Calculated properties

amorphous In-Ga-Zn-O (In:Ga:Zn = 3:1:2), O atom (bonded to 4 In and 1 Zn; to 3 In and 1 Zn without the defect; 3.89 Å from the defect) at an O vacancy holding one H (charge +1; as H on metal; the missing O was bonded to 3 In and 1 Ga; nearest metals In at 2.0 Å, In at 2.2 Å, In at 2.3 Å, Ga at 2.8 Å and Zn at 3.2 Å)
functional: LAK on r²SCAN geometries
remark: such values missed their lab check; a learned potential made the glass; the sign means little, as η is near 1
quadrupole coupling C_Q of ¹⁷O: -1.51 MHz

bilayer of WSSe (S-W-Se from the bottom) on MoSSe (Se-Mo-S from the bottom) in AbA BaB stacking, stacking sequence read from the bottom up, capital letters denote anions, lattice-matched by strain
functional: rev-vdW-DF2 with spin-orbit coupling
remark: not checked against measurements
valence band maximum relative to the vacuum above (at Γ): -4.812 eV
share of the valence band maximum on layer 1 from the bottom: 44 %
share of the valence band maximum on layer 2 from the bottom: 56 %
conduction band minimum relative to the vacuum above (at 0.52 of the way from Γ to K): -3.856 eV
share of the conduction band minimum on layer 1 from the bottom: 71 %
share of the conduction band minimum on layer 2 from the bottom: 29 %

P + Xe system (two neutral atoms in free space), lowest state found, referenced to the free atoms
functional: scalar-relativistic Hartree-Fock
remark: not checked against measurements
interaction energy (2 Å apart): 5.682 eV
interaction energy (2.2 Å apart): 3.745 eV
interaction energy (2.4 Å apart): 2.901 eV
interaction energy (2.6 Å apart): 1.936 eV
interaction energy (2.8 Å apart): 1.186 eV
interaction energy (3 Å apart): 0.717 eV

Cu2O(100) with 5.6 bridging OH per nm² (a model of copper's native oxide), reaction O-H* + HfCl4 → O-HfCl3* + HCl at a full inhibitor layer of (dimethylamino)trimethylsilane (bound by SiMe3(NMe2) + H* → SiC3H9* + C2H7N; 2.8 per nm²), 1.43 nm² cell
functional: r²SCAN+rVV10
remark: not checked against measurements; the separated products may be too high
reaction energy (from the separated reactants to the separated products): 1.53 eV

CHNH* dissociation to CNH* + H* at the (110) surface of molybdenum
functional: rev-vdW-DF2
C-H distance in the transition state (breaking bond): 1.43 Å
magnitude of the transition state's imaginary frequency (rigid slab): 882 cm-1
net Bader charge on the adsorbate in the transition state: -1.09 e
zero-point correction to the forward barrier: -0.16 eV

N on O's site in amorphous InGaZnO4 (cooled at 3 K/ps), at an O site originally bonded to Zn at 1.96 Å, Ga at 2.02 Å, In at 2.19 Å, In at 2.26 Å
functional: HISS
remark: a learned potential made the glass; not checked against measurements, and a related check on crystals missed; a single hole may be bound too weakly; one site in one model
transition level below conduction band (+1/0): 1.24 eV
transition level below conduction band (0/-1): 1.48 eV
transition level above valence band (+1/0): 2.16 eV
transition level above valence band (0/-1): 1.92 eV

NiSi (Pnma, #62), freestanding 1.11-nm-thick (001)-oriented thin film, atomic layers: 16, termination: Si on Ni (both faces), unrelaxed first interlayer spacing: 0.59 Å, temperature: 300 K, current direction: [010]
functional: r2SCAN
remark: not checked against measurements
ballistic conductance per width (Fermi level shifted by -0.2 eV): 7.11 G₀/nm
ballistic conductance per width (Fermi level shifted by -0.1 eV): 6.57 G₀/nm
ballistic conductance per width (Fermi level shifted by +0.1 eV): 7.60 G₀/nm
ballistic conductance per width (Fermi level shifted by +0.2 eV): 8.33 G₀/nm

NH2/NH-terminated β-Si3N4(0001) with 6.0 NH2 nm⁻² and 6.0 NH nm⁻², N atom (in C7H14HfN3; bonded to H, N and Hf; accepting an H bond from N) of the adsorbed product of the step N-Hf(C5H5)(NMe2)2* + N2H4 → N-Hf(C5H5)(NMe2)(NHNH2)* + HNMe2 (earlier: HfCp(NMe2)3 binds at N-H and loses NMe2 as HNMe2), θ = 0.67 nm⁻²
functional: HSE06 ΔSCF on r²SCAN+rVV10 geometries
remark: its lab check passed, but had no case like this; the product may have lower forms
core-level N 1s binding energy (from the vacuum level of the adsorbate-free surface, calibrated to one measured line): 402.84 eV
core-level N 1s binding-energy shift (relative to the substrate's own line): 2.40 eV

Cl on O's site in amorphous In-Ga oxide (In:Ga = 3:1), mean over sites
functional: HSE06 (relaxed in HSE06)
remark: a learned potential made the glass; not checked against measurements; some sites trap no further electrons; some of its traps are shallow in r2SCAN, and may ionise in a larger cell
transition level below conduction band (+1/-1): -0.78 eV

polar o-Hf0.5Zr0.5O2 with 12.5% of the cations replaced by Ga and 3.12% of the O sites left vacant as compensation, Hf14Zr14Ga4O62 SQS (one configuration), (001) film, in-plane strain -2% biaxial, single domain, long axis labelled 1, polarization axis labelled 3 with its sense taken from the fluorite parent
functional: PBEsol
remark: not checked against measurements
elastic constant C11: 360 GPa
elastic constant C22: 353 GPa
elastic constant C33: 373 GPa
elastic constant C23: 134 GPa
elastic constant C13: 106 GPa
elastic constant C12: 157 GPa

alpha-Al2O3, vacancy–C complex (VO–CO), charge -1, spin 1/2, about C1 symmetry, nucleus: C with 4 Al at 1.85 to 1.91 Å, part of the defect, 4.03 Å from the atom with the most spin
functional: HSE06
principal ¹³C hyperfine value (smallest in size): 27.4 MHz
principal ¹³C hyperfine value (middle in size): 27.7 MHz
principal ¹³C hyperfine value (largest in size): 84.0 MHz
core-polarization part of the isotropic ¹³C hyperfine coupling: -20.5 MHz

a free-standing (011) film of 8 cation layers cut from polar orthorhombic (Pca21) HfO2, polar axis c, with 1 × (Cl⁻ added on the positive face and H⁺ added on the negative face) per 37 Å² cell
functional: one-shot HSE06 on r²SCAN+rVV10 orbitals and geometries
remark: this method missed its lab check; sensitive to the arrangement of H; the k-mesh can miss a band edge
ionisation energy (from the bulk band edge, polarization's positive face): 9.65 eV
ionisation energy (from the bulk band edge, polarization's negative face): 6.93 eV

Ru(0001) with adsorbed AsH3 and no other surface species or termination layer, non-dissociative adsorption, θ = 0.99 nm⁻²
functional: vdW-DF2
remark: at best metastable, as a reacted form is lower in r2SCAN+rVV10
shortest bond from adsorbate As to surface Ru: 2.55 Å

rutile GeO2 (P42/mnm), In on Ge's site, charge -1, no free-carrier scattering, 1e20 defects/cm³, averaged over directions
functional: HSE06 (partly with r²SCAN force constants) + T-matrix and Boltzmann transport
remark: the same calculation in r2SCAN missed its lab check on dopants that give free carriers; the defect's scattering is probably a little low
reduction of the lattice thermal conductivity at 300 K: 21 %
added thermal resistivity at 300 K: 5.0 m K/kW

Si(100) 2×1 with both atoms of every dimer bearing one H, etch step (*Si)SiCl3 → *SiCl + SiCl2(g) (SiCl2 leaving; once the site has reacted with 2 HCl), periodic surface cell, 1.18 nm² in area
functional: ωB97M-V//r²SCAN+rVV10
remark: not checked against measurements
reaction energy (to the adsorbed products, before desorption): 1.36 eV

the reaction AlH2(Me-amd)* → AlH2* + Me-amd* on Rh(111), Me-amd: N,N'-dimethylacetamidinate
functional: harmonic transition-state theory on rev-vdW-DF2
remark: this method missed its lab check on barriers
log10 of the reaction probability per collision from the gas (300 °C): 0.0

gaseous Al(N(CH3)2)2I
functional: ωB97X-D3(BJ)
dipole moment: 2.30 D

the reaction Pt(CH3)3* → Pt(CH3)2* + CH3* on Si-terminated PtSi(011) (axes b < a < c)
functional: harmonic transition-state theory on rev-vdW-DF2
remark: this method missed its lab check on barriers; no saddle was found on the path
log10 of the forward rate constant in s⁻¹ (200 °C): 13.0
log10 of the forward rate constant in s⁻¹ (300 °C): 13.1
log10 of the forward rate constant in s⁻¹ (400 °C): 13.1

a free-standing (001) film of 6 cation layers cut from monoclinic (P21/c) HfO2, 2×1 cell, bare, doped with 2 Al for Hf and 1 O vacancy per 53 Å² cell, dopants in the second cation layer
functional: r²SCAN+rVV10
remark: not checked against measurements
mean effective coordination number of Al: 4.75
mean bond length of Al: 1.861 Å
mean Bader charge of Al: 2.50 e
shortest distance from Al to Al: 3.24 Å
shortest distance from Al to O vacancy: 2.84 Å
mean change in the bond vectors far from the dopants: 0.02 Å

amorphous In-Ga-Zn oxide (In:Ga:Zn = 1:2:1), O atom (bonded to 3 Ga and 1 Zn at 1.91 to 2.15 Å), defect-free, quenched sample 4
functional: HSE06 on r²SCAN geometries
remark: such values missed their lab check; a learned potential made the glass
quadrupole coupling C_Q of ¹⁷O: -3.33 MHz

amorphous In-Ga-Zn-O (In:Ga:Zn = 1:3:6), O atom (bonded to 1 Ga and 2 Zn; 2.89 Å from the defect) at an O vacancy holding one H (charge -1; as H on metal; the missing O was bonded to 1 In and 2 Zn; nearest metals Zn at 1.8 Å, In at 2.1 Å, Zn at 2.8 Å, Zn at 2.8 Å and Zn at 3.0 Å)
functional: r2SCAN
remark: such values missed their lab check; a learned potential made the glass; it may ionize in a larger cell; metals trap two of the electrons, and in HSE06 such forms are almost never as stable as charge +1
quadrupole coupling C_Q of ¹⁷O: 2.22 MHz
field-gradient asymmetry η: 0.54

Ti-doped m-ZrO2 (P21/c), 6.25 cat% Ti, lattice-matched to the polar phase's (001) plane under 0% biaxial strain, own minimum-energy orientation, cation disorder from a single Zr30Ti2O64 SQS
functional: LDA
remark: not checked against measurements
mean static permittivity (at fixed strain): 20.6
static permittivity normal to the film (at fixed strain, with its long axis along the film's normal and its twofold axis in the film's plane): 16.7
mean optical permittivity: 5.45
lowest principal static permittivity (at fixed strain): 16.4
middle principal static permittivity (at fixed strain): 22.1
highest principal static permittivity (at fixed strain): 23.4

the reaction CH3CHC* → CH2CHC* + H* on Al-terminated RuAl(100)
functional: r²SCAN+rVV10//rev-vdW-DF2
remark: the same calculation in rev-vdW-DF2 missed its lab check
activation barrier from the adsorbed reactant: 1.21 eV

interstitially incorporated Ru in amorphous Hf2Si2O5N2, charge state q = +3, electron chemical potential at midgap, average over the cells' most stable sites
functional: HSE06 on r²SCAN geometries
remark: not checked against measurements; a learned potential made the glass
solution energy (against a free Ru atom): -1.95 eV

amorphous In-Ga-Zn-O (In:Ga:Zn = 10:1:1), O atom (bonded to 2 In and 1 Ga; 1.91 Å from the defect) at interstitial H (charge +1; as a hydroxyl; nearest metals In at 2.5 Å, In at 2.7 Å, Ga at 2.7 Å, In at 2.8 Å and In at 2.9 Å)
functional: LAK on r²SCAN geometries
remark: such values missed their lab check; a learned potential made the glass; includes a lasting rearrangement of the glass
quadrupole coupling C_Q of ¹⁷O: 4.58 MHz

loss of Cl⁻ from WCl5 on gas-phase electron attachment to leave neutral WCl4
functional: r²SCAN-D4//ωB97X-D3(BJ)
remark: not checked against measurements
thermochemical threshold energy at 0 K: -0.65 eV

Nb(OEt)5 adsorbed on bare Cu(111), non-dissociative adsorption, θ = 0.67 nm⁻²
functional: r²SCAN+rVV10
deformation energy of the surface: 0.12 eV
deformation energy of the adsorbate: 1.13 eV
interaction energy of the deformed adsorbate and surface: -3.03 eV
nonlocal dispersion term of the adsorption energy: -1.17 eV

Rh + Pt system (two neutral atoms in free space), lowest state found, referenced to the free atoms
functional: scalar-relativistic LDA
remark: not checked against measurements; lacks spin-orbit coupling, which matters here
interaction energy (1.1 Å apart): 152.1 eV
interaction energy (1.2 Å apart): 93.40 eV
interaction energy (1.3 Å apart): 56.96 eV
interaction energy (1.4 Å apart): 33.35 eV
interaction energy (1.5 Å apart): 18.36 eV
interaction energy (1.6 Å apart): 8.937 eV

gas-phase dissociation AlMe2(SiMe3) → AlMe2 + SiMe3
functional: B2GP-PLYP-D3(BJ)//ωB97X-D3(BJ)
remark: not checked against measurements
bond dissociation energy at 0 K: 2.91 eV

gas-phase reaction GeEt4 + H2S → GeEt3(SH) + C2H6
functional: transition-state theory on CCSD(T)//PBE0-D3(BJ)
remark: not checked against measurements; the barrier from the reactants' complex may be much higher
log10 of the rate per molecule in s⁻¹ under 100 Pa of the co-reactant (200 °C): -19.6
log10 of the rate per molecule in s⁻¹ under 100 Pa of the co-reactant (300 °C): -15.6
log10 of the rate per molecule in s⁻¹ under 100 Pa of the co-reactant (400 °C): -12.8

amorphous In-Ga-Zn-O (In:Ga:Zn = 1:1:4), O atom (bonded to 3 Ga; 2.83 Å from the defect) at an O vacancy (charge +2; the missing O was bonded to 1 In, 1 Ga and 2 Zn; nearest metals Zn at 1.7 Å, Zn at 2.1 Å, Ga at 2.3 Å, In at 2.7 Å and Zn at 3.1 Å)
functional: LAK on r²SCAN geometries
remark: such values missed their lab check; a learned potential made the glass
quadrupole coupling C_Q of ¹⁷O: 5.31 MHz

[Cd(OH)3(H2O)]⁻(aq), distorted tetrahedral, singlet
functional: B3LYP-D4/C-PCM with no outer waters
O-H bond length of the most positive H: 0.971 Å
zero-point energy: 152.2 kJ/mol
coordination number of Cd: 4